Q: What does r2SCAN meta-GGA give for tetragonal WPdPt6 (P4/mmm)?
A: The nearest neighbours (Pt–Pt) is 2.73 Å, the nearest neighbours (W–Pt) is 2.73 Å and the nearest neighbours (Pd–Pt) is 2.79 Å.

Q: What does r2SCAN meta-GGA give for monoclinic Mg16ZnAl12 (Cm)?
A: The nearest neighbours (Al–Al) is 2.66 Å, the nearest neighbours (Zn–Al) is 2.68 Å, the nearest neighbours (Mg–Al) is 2.84 Å, the nearest neighbours (Mg–Zn) is 2.94 Å and the nearest neighbours (Mg–Mg) is 3.01 Å.

Task: estimate the r2SCAN+rVV10 result for triclinic C11H16Cl2HgN4 (P-1).
Answer: nearest neighbours (H–C) 1.08 Å, nearest neighbours (N–C) 1.33 Å, nearest neighbours (N–Hg) 2.34 Å and nearest neighbours (Hg–Cl) 2.42 Å

Task: estimate the r2SCAN meta-GGA result for rhombohedral Hf3N4 (hafnium(IV) nitride) (R-3m).
Answer: nearest neighbours (Hf–N) 2.03 Å

Task: estimate the r2SCAN+U+rVV10 result for RbVSbI6 (P312).
Answer: nearest neighbours (V–I) 2.87 Å, nearest neighbours (Sb–I) 3.03 Å and nearest neighbours (Rb–I) 3.57 Å

Task: estimate the r2SCAN meta-GGA result for Ni6InAl (P4/mmm).
Answer: nearest neighbours (Ni–Al) 2.48 Å, nearest neighbours (Ni–Ni) 2.48 Å and nearest neighbours (Ni–In) 2.56 Å

Task: estimate the r2SCAN meta-GGA result for monoclinic Zr2CoGa2 (C2/m).
Answer: nearest neighbours (Co–Ga) 2.37 Å, nearest neighbours (Zr–Co) 2.73 Å and nearest neighbours (Zr–Ga) 2.79 Å

Q: What does r2SCAN meta-GGA give for tetragonal Mg8Cu (I4/mmm)?
A: The nearest neighbours (Mg–Cu) is 2.83 Å and the nearest neighbours (Mg–Mg) is 2.99 Å.

Q: What does r2SCAN meta-GGA give for Ca3LaZn4 (P4/mmm)?
A: The nearest neighbours (Ca–Zn) is 3.17 Å and the nearest neighbours (La–Zn) is 3.24 Å.

Task: estimate the r2SCAN+U result for monoclinic Sr2UNpO6 (P2_1/c).
Answer: nearest neighbours (Np–O) 2.24 Å, nearest neighbours (U–O) 2.25 Å and nearest neighbours (Sr–O) 2.51 Å

Q: What does r2SCAN meta-GGA give for tetragonal SrRhPdGe2 (P4/nmm)?
A: The nearest neighbours (Rh–Ge) is 2.48 Å, the nearest neighbours (Pd–Ge) is 2.56 Å and the nearest neighbours (Sr–Pd) is 3.25 Å.

Q: What does r2SCAN meta-GGA give for Th2Ni17-type Lu2Co17?
A: The nearest neighbours (Co–Co) is 2.28 Å and the nearest neighbours (Lu–Co) is 2.88 Å.

Q: What does r2SCAN meta-GGA give for SrCmN2 (R-3m)?
A: The nearest neighbours (Cm–N) is 2.43 Å and the nearest neighbours (Sr–N) is 2.70 Å.

Q: What does r2SCAN+rVV10 give for monoclinic Tl2Pb3Br8 (C2/m)?
A: The nearest neighbours (Pb–Br) is 2.95 Å and the nearest neighbours (Tl–Br) is 3.24 Å.

Task: estimate the r2SCAN+rVV10 result for rhombohedral BSe (boron monoselenide) (R3m).
Answer: nearest neighbours (B–B) 1.71 Å and nearest neighbours (B–Se) 2.09 Å

Q: What does r2SCAN meta-GGA give for monoclinic Ni3Rh (C2/m)?
A: The nearest neighbours (Ni–Ni) is 2.49 Å and the nearest neighbours (Ni–Rh) is 2.53 Å.